At the DFT (PBE) level, Co1 Cu1 P1 Sb1 in #156 shows a volume of 16.0 Å³ per atom.